DFT results

Q: What does r²SCAN+rVV10 shifted to the HSE06 gap give for FeRb3S3 in P21/c?
A: The direct absorption onset at α = 1 μm⁻¹ is 2.90 eV, the calculated absorption threshold measured from the band-gap energy is 0.02 eV, the direct absorption onset at α = 10 μm⁻¹ is 3.14 eV, the absorption coefficient at 589 nm from direct transitions is 0.00 per μm and the limiting efficiency of a 0.5-micrometre-thick solar cell based on the direct absorption spectrum is 5.7 %.

Q: What does r²SCAN shifted to the HSE06 gap give for NASICON-type O12P3RbSn2?
A: The direct absorption onset at α = 1 μm⁻¹ is 6.43 eV, the calculated absorption threshold measured from the band-gap energy is 0.72 eV, the direct absorption onset at α = 10 μm⁻¹ is 6.92 eV, the absorption coefficient at 589 nm from direct transitions is 0.00 per μm and the limiting efficiency of a 0.5-micrometre-thick solar cell based on the direct absorption spectrum is 0.0 %.